- SrCaO4 [C2/m]: SevenNet-0+D3(BJ) (machine-learned potential) bulk modulus 83 GPa
- PtCaGe [P2₁3, cubic]: PET-OMat-S (machine-learned potential) bulk modulus 68 GPa
- Nb₂Ta₂Ti [C2/m, monoclinic]: PET-OMat-S (machine-learned potential) bulk modulus 160 GPa
- AlAu₂Ag₆ [Immm, orthorhombic]: r²SCAN bulk modulus 117 GPa
- GaFeLa₂C [P4/mmm, tetragonal]: GGA-PBEsol bulk modulus 92 GPa
- Al₃Cu₂Ag₃ [R3m, rhombohedral]: EAM (force field) bulk modulus 106 GPa
- VNi6Ge6 [P6/mmm]: GGA-PBEsol bulk modulus 170 GPa
- Ga5AlN5As [P3]: PET-OMat-S (machine-learned potential) bulk modulus 139 GPa
- IrMn₅ [P6̄2m, hexagonal]: MACE-MPA-0 (machine-learned potential) bulk modulus 179 GPa
- AlGaNiRu [Pmmm, orthorhombic]: N12 bulk modulus 201 GPa
- Co₄Ca₄BC₃ [I4mm, tetragonal]: SevenNet-0 (machine-learned potential) bulk modulus 41 GPa
- AlSiO₃ [P3̄1m, trigonal]: r²SCAN bulk modulus 167 GPa